Simulation summary

When a surface O atom (bonded to 2 Al, and to Al of the adsorbate; accepting an H bond from O; level with the adsorbate-free surface's top heavy atom) beside the adsorbed product of the step O-AlEt2* + O3 → O-AlEt(CH2CH2-OOOH)* (earlier: AlEt3 monomer binds at O-H and loses Et as C2H6) on hydroxylated alpha-phase Al₂O₃ (0001) with 15.3 × 10¹⁴ bridging OH groups per cm² (adsorbed at an areal density of 0.73/nm²) is calculated with r²SCAN+rVV10 (remark: the product may have lower forms), the smallest bonded O–Al distance is 1.79 Å, the maximum bond distance r_max(O–Al) is 1.89 Å, the interatomic distance of the O-Al bond (substrate to adsorbate) is 1.81 Å and the H···A distance as acceptor A in O–H···A is 2.25 Å.